1. Ga₂O₃ (C2/m), (1̄11) cleavage, β-Ga2O3 structure, b < c < a, β = 104°, cleaved between atomic layers 0.30 Å apart, both surfaces O-terminated: r2SCAN meta-GGA (remark: on a k-mesh that may miss the band edges) calculated band gap (at a rigid opening of 0.15 Å) 2.77 eV, calculated band gap (at a rigid opening of 0.3 Å) 2.54 eV, calculated band gap (at a rigid opening of 0.45 Å) 2.31 eV, calculated band gap (at a rigid opening of 0.6 Å) 2.11 eV, calculated band gap (at a rigid opening of 0.8 Å) 1.86 eV, calculated band gap (at a rigid opening of 1.05 Å) 1.60 eV
2. hcp Ru (101̄3)[12̄10] symmetrical tilt grain boundary containing Mn, sitting substitutionally on Ru positions, solute excess counted as 1.5 solute atoms per nm²: PBEsol + Landauer transport (remark: the same calculation in r2SCAN missed its lab check on pure metals' clean boundaries; the functionals differ widely on the added resistance; what a magnetic solute adds depends strongly on the functional; may not be converged) specific resistance of one spin channel alone (spin up) 0.669 fΩ m², specific resistance of one spin channel alone (spin down) 0.701 fΩ m²